Y2Ni3Cu4 [Fmmm] by r2SCAN meta-GGA -> real permittivity ε′ at 633 nm -6.0, imaginary part of the relative permittivity at 633 nm 15
cobalt digermanide [#58] by r2SCAN meta-GGA -> real permittivity ε′ at 633 nm 13, imaginary part of the relative permittivity at 633 nm 19
YPdZnGe₂ (yttrium palladium zinc germanide) [#119] by r2SCAN meta-GGA -> real permittivity ε′ at 633 nm -0.10, imaginary part of the relative permittivity at 633 nm 17
Ca-Pt-Al compound CaPt₂Al₄ [#62] by r2SCAN meta-GGA -> real permittivity ε′ at 633 nm -13, imaginary part of the relative permittivity at 633 nm 12
Mg-Zr-Au compound MgZr₂Au₂ [#127] by r2SCAN meta-GGA -> real permittivity ε′ at 633 nm -3.4, imaginary part of the relative permittivity at 633 nm 20
Ca-Pd-Ga compound Ca₃Pd₂Ga₄ [#12] by r2SCAN meta-GGA -> real permittivity ε′ at 633 nm -7.7, imaginary part of the relative permittivity at 633 nm 16
LaY₂Sb₃ (lanthanum yttrium antimonide) [#164] by r²SCAN+rVV10 -> real permittivity ε′ at 633 nm 8.8, imaginary part of the relative permittivity at 633 nm 12
Y4PSeS2 [P2/m] by r2SCAN meta-GGA -> real permittivity ε′ at 633 nm -3.5, imaginary part of the relative permittivity at 633 nm 2.3
Ca-Ag compound Ca₂Ag₃ [#64] by r2SCAN meta-GGA -> real permittivity ε′ at 633 nm -12, imaginary part of the relative permittivity at 633 nm 7.2
LaCuSi₃ (lanthanum copper silicide) [#107] by r2SCAN meta-GGA -> real permittivity ε′ at 633 nm -1.5, imaginary part of the relative permittivity at 633 nm 30
La8SnSb3Te4 [R-3m] by r²SCAN+rVV10 -> real permittivity ε′ at 633 nm 8.4, imaginary part of the relative permittivity at 633 nm 6.3
Ba2SrMg [P4mm] by r2SCAN meta-GGA -> real permittivity ε′ at 633 nm -6.0, imaginary part of the relative permittivity at 633 nm 8.3
CrMnAs [P4/nmm] by r2SCAN meta-GGA -> real permittivity ε′ at 633 nm 7.4, imaginary part of the relative permittivity at 633 nm 16
Ni₂SbTe₂ [#194] by r²SCAN+rVV10 -> real permittivity ε′ at 633 nm -2.0, imaginary part of the relative permittivity at 633 nm 27
La-Pd-Zn-Al compound LaPd₂ZnAl [#129] by r2SCAN meta-GGA -> real permittivity ε′ at 633 nm -6.1, imaginary part of the relative permittivity at 633 nm 14
Sc2Rh5P2 [P4/mmm] by r2SCAN meta-GGA -> real permittivity ε′ at 633 nm -8.3, imaginary part of the relative permittivity at 633 nm 27
La-Pd-Au-Sn compound LaPdAuSn [#164] by r2SCAN meta-GGA -> real permittivity ε′ at 633 nm 3.1, imaginary part of the relative permittivity at 633 nm 10
SnBi [C2/m] by r²SCAN+rVV10 -> real permittivity ε′ at 633 nm -33, imaginary part of the relative permittivity at 633 nm 17
Ca-Pt-Sn compound CaPtSn₄ [#11] by r2SCAN meta-GGA -> real permittivity ε′ at 633 nm -11, imaginary part of the relative permittivity at 633 nm 23
Ti₄Sn₂N (titanium tin nitride) [#55] by r2SCAN meta-GGA -> real permittivity ε′ at 633 nm 1.8, imaginary part of the relative permittivity at 633 nm 19
Ca₄Pt₇Ge₆ (calcium platinum germanide) [#229] by r2SCAN meta-GGA -> real permittivity ε′ at 633 nm 0.89, imaginary part of the relative permittivity at 633 nm 21
TiTaAlC (titanium tantalum aluminum carbide) [#164] by r2SCAN meta-GGA -> real permittivity ε′ at 633 nm 1.5, imaginary part of the relative permittivity at 633 nm 16
EuRh2P2 [I4/mmm] by r2SCAN meta-GGA -> real permittivity ε′ at 633 nm -0.61, imaginary part of the relative permittivity at 633 nm 16
Nb3Te4 [P63/m] by r²SCAN+rVV10 -> real permittivity ε′ at 633 nm 11, imaginary part of the relative permittivity at 633 nm 19
Nb-Ru-Zn compound NbRu₂Zn [#123] by r2SCAN meta-GGA -> real permittivity ε′ at 633 nm 19, imaginary part of the relative permittivity at 633 nm 26
VRhH (vanadium rhodium hydride) [#123] by r2SCAN meta-GGA -> real permittivity ε′ at 633 nm -5.7, imaginary part of the relative permittivity at 633 nm 37
MgScS₂ (magnesium scandium sulfide) [#166] by r2SCAN meta-GGA -> real permittivity ε′ at 633 nm 2.1, imaginary part of the relative permittivity at 633 nm 1.2
Sc-Rh-Al compound Sc₂Rh₃Al [#65] by r2SCAN meta-GGA -> real permittivity ε′ at 633 nm -2.6, imaginary part of the relative permittivity at 633 nm 15
Hf₄ZnC₂P [#187] by r2SCAN meta-GGA -> real permittivity ε′ at 633 nm 4.8, imaginary part of the relative permittivity at 633 nm 6.6
CeMgPd₅P₂ (cerium magnesium palladium phosphide) [#123] by r2SCAN meta-GGA -> real permittivity ε′ at 633 nm -9.8, imaginary part of the relative permittivity at 633 nm 23
Ru4Ga3B2 [P4/mmm] by r2SCAN meta-GGA -> real permittivity ε′ at 633 nm 4.7, imaginary part of the relative permittivity at 633 nm 16
Ag-Zr-Sn compound Ag₂ZrSn [#123] by r2SCAN meta-GGA -> real permittivity ε′ at 633 nm 6.1, imaginary part of the relative permittivity at 633 nm 14